First-principles data

## CoNi<sub>3</sub>CuAl<sub>5</sub> (space group P4mm), neutral antisite nickel on the copper sublattice, supercell size: 40 atoms
DFT (r2SCAN) results
displacement d<sub>max</sub> of the most displaced host atom: 0.045 Å

## Ti3Mo2Al2C3 (space group R3m), neutral O interstitial, 40-atom cell
DFT (r2SCAN) results
displacement d<sub>max</sub> of the most displaced host atom: 0.126 Å

## MgCd<sub>2</sub>SnO<sub>4</sub> (space group Amm2), neutral magnesium interstitial, supercell size: 32 atoms
r2SCAN+D3(BJ) results
displacement d<sub>max</sub> of the most displaced host atom: 0.831 Å

## MgAl2Se4 (space group I-4), neutral Se interstitial, 56-atom cell
DFT (r2SCAN) results
displacement d<sub>max</sub> of the most displaced host atom: 0.914 Å

## PdZrMoSe6 (space group Cm), neutral Se vacancy (site 4 of 6), 27-atom cell
r2SCAN+rVV10 results
displacement d<sub>max</sub> of the most displaced host atom: 0.374 Å

## Sn<sub>5</sub>Ge<sub>5</sub>Si<sub>2</sub> (space group Cm), neutral silicon monovacancy (site 2 of 2), supercell size: 36 atoms
DFT (r2SCAN) results
displacement d<sub>max</sub> of the most displaced host atom: 2.396 Å

## VNi<sub>2</sub>Zn (space group P4/mmm), neutral oxygen in an interstitial position, supercell size: 32 atoms
DFT (r2SCAN) results
displacement d<sub>max</sub> of the most displaced host atom: 0.245 Å

## PtZn3 (space group Pm-3m), neutral O interstitial, 32-atom cell
DFT (r2SCAN) results
displacement d<sub>max</sub> of the most displaced host atom: 0.158 Å

## In3GaN2As2 (space group Cm), neutral In vacancy (next to 1 N), 48-atom cell
DFT (r2SCAN) results
displacement d<sub>max</sub> of the most displaced host atom: 0.631 Å

## La2S3 (space group C2/m), neutral S interstitial, 30-atom cell
DFT (r2SCAN) results
displacement d<sub>max</sub> of the most displaced host atom: 1.176 Å

## Zr<sub>2</sub>MnPt<sub>9</sub> (space group P4/mmm), neutral carbon in an interstitial position, supercell size: 24 atoms
DFT (r2SCAN) results
displacement d<sub>max</sub> of the most displaced host atom: 0.279 Å

## Y<sub>2</sub>PtGa<sub>8</sub> (space group P4/mmm), neutral carbon in an interstitial position, supercell size: 44 atoms
DFT (r2SCAN) results
displacement d<sub>max</sub> of the most displaced host atom: 0.880 Å